Within GGA-PBEsol, CuAlAs2P2 (space group C2, no. 5) (biaxial ε∥ = -1.5%, (001) plane) is found to have a longest As bond length in the first coordination shell of 2.520 Å and an out-of-plane strain normal to (001) of 0.668 %. GaAl2AsSb2 (space group Imm2) (at 6 GPa) was studied in GGA-PBEsol, where its longest As bond length in the first coordination shell equals 2.434 Å and its change in cell volume equals -8.218 %. Ga2AlAs3 (space group P3m1, no. 156) (biaxial ε∥ = +1.2%, (0001) plane) was studied in GGA-PBEsol (remark: doubtful), where its longest As bond length in the first coordination shell equals 2.474 Å. Within GGA-PBEsol, Ta5SbAs3 (space group Cm, no. 8) (biaxial ε∥ = +1%, (001) plane) is found to have a longest As bond length in the first coordination shell of 2.893 Å and an out-of-plane strain normal to (001) of -0.682 %. In6PAs4Sb (space group Pm, no. 6) (biaxial ε∥ = +2%, (001) plane) was studied in r²SCAN, where its longest As bond length in the first coordination shell equals 2.732 Å and its out-of-plane strain normal to (001) equals -1.152 %. ordered MnP0.5As0.5 (space group Pmc21, no. 26) (biaxial ε∥ = +0.75%, (001) plane) was studied in GGA-PBE, where its longest As bond length in the first coordination shell equals 2.462 Å and its out-of-plane strain normal to (001) equals -0.470 %. Within GGA-PBEsol, In2Ga3AsN4 (space group P1, no. 1) is found to have a longest As bond length in the first coordination shell of 2.515 Å. Within GGA-PBEsol, In3NAs2 (space group Imm2) is found to have a longest As bond length in the first coordination shell of 2.638 Å. Ga2AlAsSb2 (space group Imm2, no. 44) was studied in GGA-PBE, where its longest As bond length in the first coordination shell equals 2.558 Å. AsB3O6 (space group C2, no. 5) (+3% axial strain in the [001] direction) was studied in r²SCAN, where its longest As bond length in the first coordination shell equals 1.766 Å and its mean transverse normal strain equals -0.045 %. Within GGA-PBEsol, In7NP3As3 (space group Imm2, no. 44) (biaxial ε∥ = -0.75%, (001) plane) is found to have a longest As bond length in the first coordination shell of 2.602 Å and an out-of-plane strain normal to (001) of 0.904 %. Al3P2As (space group Imm2, no. 44) (-1% axial strain in the [001] direction) was studied in GGA-PBEsol, where its longest As bond length in the first coordination shell equals 2.452 Å and its mean transverse normal strain equals 0.343 %. Within r²SCAN, In3GaN3As (space group Pm, no. 6) (-3.6% axial strain in the [100] direction) is found to have a longest As bond length in the first coordination shell of 2.492 Å and a mean transverse normal strain of 1.179 %. Within GGA-PBE, ordered In0.5Al0.5As0.5Sb0.5 (space group Pmm2, no. 25) (biaxial ε∥ = +2.4%, (001) plane) is found to have a longest As bond length in the first coordination shell of 2.709 Å and an out-of-plane strain normal to (001) of -2.466 %. RuSbAs (space group Pmn21) (-2% biaxial strain in the (010) plane) was studied in GGA-PBE, where its longest As bond length in the first coordination shell equals 2.688 Å and its out-of-plane strain normal to (010) equals 0.888 %. ordered NbAs0.5P0.5 (space group Imm2, no. 44) was studied in GGA-PBE, where its longest As bond length in the first coordination shell equals 2.632 Å.